Calculated properties

diamond-cubic Ge [Fd-3m], O on Ge's site, charge -2, O relaxed off the site, like an interstitial beside a vacancy
functional: GGA-PBEsol
remark: rough, as its electronic state depends on the k-points; rough, as it relaxed to another structure than r2SCAN's; that move may be an artifact of one k-point; rough, as its distortion may be an artifact of one k-point
closest O···Ge contact distance among Ge atoms adjacent to O or to its site before relaxation: 1.86 angstrom
oxygen–germanium separation (2nd closest Ge atom neighbouring O or its initial position): 1.88 angstrom
3rd shortest O–Ge distance, counting neighbors of O and of its unrelaxed position: 2.79 angstrom
d(O–Ge) for the 4th–5th nearest Ge atoms among those neighbouring O or its original site: 2.97 angstrom
O–Ge distance (6th nearest Ge among the neighbors of O and of its original site): 3.24 angstrom